First-principles data

formula & symmetry & method & calculated direct gap Eg,dir [eV] \\
\hline
InOSe2Y & P4/nmm, no. 129 & HSE06 & 1.677 \\